Calculated properties

Compound  Space group  System  Method  Remark  Formation energy [eV]
ordered Ga0.5Al1.5O3  Cm, #8  neutral vacant Al site (Va(Al)) (site 2 of 3), 30-atom cell, chemical potentials of the pure elements  LDA  doubtful: it includes the strain energy of another functional's geometry  13.06
graphite (C)  P6_3/mmc, #194  neutral H interstitial defect (H(i)), 48-atom cell, chemical potentials of the pure elements  LDA  doubtful: it includes the strain energy of another functional's geometry  1.17